Computed values

When the reaction HfCp(NMe2)3 → C11H22HfN3* + H* (by C-H scission; HfCp(NMe2)3 = (cyclopentadienyl)tris(dimethylamido)hafnium) at a full inhibitor layer of trimethoxy(propyl)silane (bound by Si(nPr)(OMe)3 → SiC6H15O3* + ½ H2; 1.9 per nm²) on Ru (0001), bare (1.57 nm² cell) is calculated with r²SCAN+rVV10 (remark: an unconfirmed saddle; the inhibitors move aside, over an unknown barrier), the QTAIM charge of the reacting Ru atom at the transition state is 0.04 e, the QTAIM charge of the reacting C atom at the transition state is 0.27 e and the QTAIM charge of the reacting H atom at the transition state is -0.06 e.